First-principles data

With r2SCAN, we obtain for an In atom (bonded to 5 O; 3.60 Å from the defect) at interstitial H (charge -1; as H on metal; nearest metals Ga at 1.7 Å, Zn at 1.7 Å, Zn at 2.8 Å, Ga at 3.1 Å and Zn at 3.2 Å) in amorphous InGaZnO4 (remark: not checked against measurements; a learned potential made the glass; usually not the lowest form at this charge; without the cell's charged background, about 0.2 eV higher per unit of positive charge; with the core hole its sign may differ) an initial-state contribution to the In 1s binding energy shift from the average over In atoms in the defect-free film of 0.35 eV and a ΔE_B(In 1s, initial state) with respect to the same site in the defect-free cell of 0.01 eV.
With r2SCAN, we obtain for an In atom (bonded to 5 O; to 6 O without the defect; 2.80 Å from the defect) at an O vacancy holding one H (charge +1; as H on metal; the missing O was bonded to 3 In; nearest metals In at 2.3 Å, In at 2.7 Å, In at 2.8 Å, In at 2.8 Å and In at 3.6 Å) in amorphous In2O3 (remark: not checked against measurements; a learned potential made the glass; without the cell's charged background, about 0.2 eV higher per unit of positive charge; with the core hole its sign may differ) an initial-state contribution to the In 1s binding energy shift from the average over In atoms in the defect-free film of 0.40 eV and a ΔE_B(In 1s, initial state) with respect to the same site in the defect-free cell of 0.37 eV.
With r2SCAN, we obtain for an In atom (bonded to 6 O; 3.93 Å from the defect) at interstitial H (charge -1; as a hydroxyl; nearest metals Zn at 2.4 Å, Zn at 2.6 Å, Zn at 2.7 Å, Zn at 2.7 Å and Zn at 2.9 Å) in amorphous In-Zn oxide (In:Zn = 1:1) (remark: not checked against measurements; a learned potential made the glass; it may ionize in a larger cell; metals trap two of the electrons, and in HSE06 such forms are almost never as stable as charge +1; includes a lasting rearrangement of the glass; without the cell's charged background, about 0.2 eV higher per unit of positive charge; with the core hole its sign may differ) an initial-state contribution to the In 1s binding energy shift from the average over In atoms in the defect-free film of -0.14 eV and a ΔE_B(In 1s, initial state) with respect to the same site in the defect-free cell of 0.05 eV.
Calculations on an In atom (bonded to 6 O; 2.91 Å from the defect) at interstitial H (charge -1; as a hydroxyl; nearest metals In at 2.4 Å, Zn at 2.5 Å, In at 2.5 Å, In at 2.8 Å and In at 2.9 Å) in In-Ga-Zn oxide (amorphous, 4:1:1 metal atomic ratio) with r2SCAN (remark: not checked against measurements; a learned potential made the glass; metals trap two of the electrons, and in HSE06 such forms are almost never as stable as charge +1; includes a lasting rearrangement of the glass; without the cell's charged background, about 0.2 eV higher per unit of positive charge; with the core hole its sign may differ) yield an initial-state contribution to the In 1s binding energy shift from the average over In atoms in the defect-free film of 0.16 eV and a ΔE_B(In 1s, initial state) with respect to the same site in the defect-free cell of 0.02 eV.
Calculations on an In atom (bonded to 5 O; to 6 O without the defect; 2.51 Å from the defect) at an O vacancy holding one H (charge +1; as H on metal; the missing O was bonded to 3 In; nearest metals In at 2.0 Å, In at 2.5 Å, Zn at 2.8 Å, In at 2.9 Å and In at 3.3 Å) in In-Ga-Zn oxide (amorphous, 4:2:3 metal atomic ratio) with r2SCAN (remark: not checked against measurements; a learned potential made the glass; without the cell's charged background, about 0.2 eV higher per unit of positive charge; with the core hole its sign may differ) yield an initial-state contribution to the In 1s binding energy shift from the average over In atoms in the defect-free film of 0.16 eV and a ΔE_B(In 1s, initial state) with respect to the same site in the defect-free cell of 0.06 eV.
With r2SCAN, we obtain for an In atom (bonded to 6 O; to 5 O without the defect; 2.92 Å from the defect) at interstitial H (charge -1; as a hydroxyl; nearest metals Ga at 2.7 Å, Zn at 2.7 Å, In at 2.9 Å, In at 2.9 Å and In at 3.1 Å) in amorphous In-Ga-Zn oxide (In:Ga:Zn = 2:2:1) (remark: not checked against measurements; a learned potential made the glass; metals trap two of the electrons, and in HSE06 such forms are almost never as stable as charge +1; without the cell's charged background, about 0.2 eV higher per unit of positive charge; with the core hole its sign may differ) an initial-state contribution to the In 1s binding energy shift from the average over In atoms in the defect-free film of -0.02 eV and a ΔE_B(In 1s, initial state) with respect to the same site in the defect-free cell of -0.11 eV.
With r2SCAN, we obtain for an In atom (bonded to 5 O; 3.18 Å from the defect) at interstitial H (charge +1; as a hydroxyl; nearest metals Zn at 2.3 Å, In at 2.6 Å, In at 2.7 Å, In at 2.9 Å and In at 2.9 Å) in In-Ga-Zn oxide (amorphous, 2:1:1 metal atomic ratio) (remark: not checked against measurements; a learned potential made the glass; without the cell's charged background, about 0.2 eV higher per unit of positive charge; with the core hole its sign may differ) an initial-state contribution to the In 1s binding energy shift from the average over In atoms in the defect-free film of 0.22 eV and a ΔE_B(In 1s, initial state) with respect to the same site in the defect-free cell of 0.06 eV.
Calculations on an In atom (bonded to 5 O and 1 H; to 5 O without the defect; 2.06 Å from the defect) at interstitial H (charge -1; as H on metal; nearest metals In at 1.8 Å, In at 2.1 Å, Zn at 2.3 Å, In at 3.2 Å and In at 3.3 Å) in In-Ga-Zn oxide (amorphous, 5:1:3 metal atomic ratio) with r2SCAN (remark: not checked against measurements; a learned potential made the glass; usually not the lowest form at this charge; includes a lasting rearrangement of the glass; without the cell's charged background, about 0.2 eV higher per unit of positive charge; with the core hole its sign may differ) yield an initial-state contribution to the In 1s binding energy shift from the average over In atoms in the defect-free film of 0.29 eV and a ΔE_B(In 1s, initial state) with respect to the same site in the defect-free cell of 0.09 eV.
Calculations on an In atom (bonded to 6 O; 3.33 Å from the defect) at interstitial H (charge -1; as a hydroxyl; nearest metals Ga at 2.3 Å, In at 2.4 Å, In at 2.6 Å, Zn at 2.7 Å and In at 2.9 Å) in amorphous In-Ga-Zn oxide (In:Ga:Zn = 2:1:2) with r2SCAN (remark: not checked against measurements; a learned potential made the glass; metals trap two of the electrons, and in HSE06 such forms are almost never as stable as charge +1; without the cell's charged background, about 0.2 eV higher per unit of positive charge; with the core hole its sign may differ) yield an initial-state contribution to the In 1s binding energy shift from the average over In atoms in the defect-free film of -0.20 eV and a ΔE_B(In 1s, initial state) with respect to the same site in the defect-free cell of 0.00 eV.
With r2SCAN, we obtain for an In atom (bonded to 5 O; 3.06 Å from the defect) at an O vacancy holding one H (charge +1; as H on metal; the missing O was bonded to 2 In and 1 Zn; nearest metals In at 1.8 Å, Zn at 1.9 Å, In at 2.1 Å, In at 3.3 Å and Zn at 3.4 Å) in amorphous In-Ga-Zn oxide (In:Ga:Zn = 3:1:1) (remark: not checked against measurements; a learned potential made the glass; includes a lasting rearrangement of the glass; without the cell's charged background, about 0.2 eV higher per unit of positive charge; with the core hole its sign may differ) an initial-state contribution to the In 1s binding energy shift from the average over In atoms in the defect-free film of 0.14 eV and a ΔE_B(In 1s, initial state) with respect to the same site in the defect-free cell of 0.18 eV.
With r2SCAN, we obtain for an In atom (with a share of the trapped electrons; neighbours O at 2.09, 2.10 and 2.13 Å; nearest metal Zn at 2.59 Å; 1.66 Å from the defect) at an O vacancy (charge 0; the missing O was bonded to 1 In and 2 Zn; nearest metals In at 1.7 Å, Zn at 1.7 Å, Zn at 2.6 Å, In at 3.5 Å and In at 3.6 Å) in amorphous In-Zn oxide (In:Zn = 5:1) (remark: not checked against measurements; a learned potential made the glass; with the core hole its sign may differ) an initial-state contribution to the In 1s binding energy shift from the average over In atoms in the defect-free film of -0.15 eV and a ΔE_B(In 1s, initial state) with respect to the same site in the defect-free cell of 0.37 eV.
Calculations on an In atom (bonded to 6 O; 3.44 Å from the defect) at interstitial H (charge +1; as a hydroxyl; nearest metals Zn at 2.3 Å, Zn at 2.5 Å, Ga at 2.5 Å, In at 2.9 Å and Ga at 3.0 Å) in In-Ga-Zn oxide (amorphous, 1:1:2 metal atomic ratio) with r2SCAN (remark: not checked against measurements; a learned potential made the glass; without the cell's charged background, about 0.2 eV higher per unit of positive charge; with the core hole its sign may differ) yield an initial-state contribution to the In 1s binding energy shift from the average over In atoms in the defect-free film of 0.02 eV and a ΔE_B(In 1s, initial state) with respect to the same site in the defect-free cell of 0.03 eV.